Calculated properties

CoSi2 (space group Fm-3m), one extra Rh atom, Co-site kick-out, with the displaced Co kept in the cell by r2SCAN + defect scattering theory (remark: not checked against measurements; less reliable, as a host atom has left its site) → residual resistivity increase per at.% of defects, dilute limit 9.63 μΩ cm per at.%
non-crystalline In-Ga oxide of metal composition In:Ga = 1:1, O atom (neighbours Ga at 1.96 Å (which has 5 O), In at 2.03 Å (4 O), In at 2.16 Å (5 O); 2.79 Å from the defect) at an O vacancy holding one H (charge +1; as H on metal; the missing O was bonded to 1 In and 2 Ga; nearest metals Ga at 1.9 Å, Ga at 1.9 Å, In at 2.4 Å, In at 3.4 Å and Ga at 3.5 Å) by HSE06 on r2SCAN geometries (remark: such values missed their lab check; a learned potential made the glass) → electric quadrupole coupling constant C_Q of the O-17 nucleus 6.31 MHz, asymmetry parameter η of the electric field gradient tensor 0.42
Ru(CO)5* → Ru(CO)4* + CO* on Al-terminated RuAl(100) with 6.2 CO nm⁻² preadsorbed, periodic surface cell of 1.61 square nanometres by rev-vdW-DF2 (remark: this method missed its lab check on clean surfaces' barriers; any barrier to entering the layer is left out) → apparent activation barrier, referenced to the gas-phase reactant -1.87 eV
near-interfacial V_O in an amorphous ZrO2/Al2O3 bilayer, both layers amorphous, 0.9 Å into the amorphous Al2O3 from interface 1, total charge +2, reaction: H in the O vacancy + H on a nearby anion → the vacancy + H2 by r²SCAN (remark: one path at one site in one model; not checked against measurements) → forward activation energy 0.81 eV
monoclinic ZrO2 (space group P2_1/c), complex formed by a Ta dopant on a Zr site and a Sr dopant on a Zr site, lowest-energy structure taken separately for each charge by DD-r2SCAN (remark: not checked against measurements) → lowest principal elastic dipole moment at charge -1 and EF = Ev (positive sign: defect expands the lattice) 5.7 eV, intermediate principal double-force moment of the defect (elastic dipole, positive = expansive), charge -1, Fermi level at the top of the valence band 11.4 eV, largest principal elastic dipole component, q = -1, Fermi level referenced to and set at the VBM (positive sign for lattice dilation) 17.1 eV
one additional In atom in an amorphous SiOₓ network with x = 1.75, charge q = +1, average of all cells by r²SCAN (remark: the glass is a bond-switching model) → total magnetic moment in the initial state of migration 0.0 Bohr magnetons, dNN(In) in the initial state of migration 2.81 Å, glass strain energy at the initial minimum of the migration path 0.23 eV
antipolar Pbca-ZrO2 with 12.5% of the host cations replaced by europium and 3.12% of the oxygen sites left vacant to compensate, σ = 0, single SQS configuration, Zr28Eu4O62 by r2SCAN+rVV10 (remark: not checked against measurements; a more distorted form of the stress-free polar phase is lower) → total energy difference with respect to the polar Pca2_1 polymorph -17.6 meV per formula unit
gaseous Ga(SMe)3, name: tris(methanethiolato)gallium by G0W0@ωB97X-D3(BJ)//ωB97X-D3(BJ) (remark: not checked against measurements) → ionisation energy of occupied level 14, counted from the highest, degenerate levels grouped 26.3 eV
α-quartz SiO2(0001) with 9.7 F per nm², surface Si atom (bonded to 2 F and 2 O, and to O of the adsorbate; 1.2 Å below the adsorbate-free surface's top heavy atom) beside intact adsorbed MeOH, surface coverage 0.70 nm⁻² by r2SCAN on r2SCAN+rVV10 geometries → ground-state QTAIM charge of Si 3.26 e, Bader charge on core-ionised Si, counting the hole's positive charge 3.52 e
GaAs (space group F-43m) doped with Hg to 1.4×10²¹ cm⁻³ (6.25% substitution of Ga), periodic dopants in charge state q = 0, undoped lattice parameters from r2SCAN, w/o SOC by r²SCAN (remark: not checked against measurements) → Fermi energy below the valence band edge for jellium doping of the pure host to the same hole density 0.346 eV
amorphous In-Ga-Zn oxide (In:Ga:Zn = 4:1:1), In atom (bonded to 6 O; 3.90 Å from the defect) at an O vacancy (charge +2; the missing O was bonded to 2 In, 1 Ga and 1 Zn; nearest metals Zn at 2.2 Å, Ga at 2.3 Å, In at 2.5 Å, In at 2.5 Å and Ga at 3.2 Å) by r²SCAN (remark: such values missed their lab check, which had only other elements; a learned potential made the glass; includes a lasting rearrangement of the glass) → ¹¹⁵In quadrupolar coupling constant C_Q -187 MHz, asymmetry parameter η of the electric field gradient tensor 0.62
thermal Ru ALD on a Ru(10-15) surface with Ru(EtBz)(CHD) as precursor followed by O2 and finally H2, doses: 10 Pa for 2 s then 100 Pa for 10 s then 100 Pa for 10 s, with 5 s purges, PhEt: ethylbenzene, chd: 1,3-cyclohexadiene by a mean-field microkinetic model on rev-vdW-DF2 (worse than guessing on published processes) (remark: this model missed its lab check; every site acts as a step edge in the model; the precursor already loosens a ligand as it lands; the model has no sink for the precursor's carbon, so any that stays limits growth; no sign that the precursor is stable; rests on which adsorbates are assumed to crowd each other; the precursor may go on decomposing, so the real window may end far lower; the film may be impure; by-products leave only because the model's crowding weakens their binding; near this end, the cycles swing, perhaps falsely, and their mean is taken) → high-temperature end of the ALD window for a scan from 50 to 400 °C 175 °C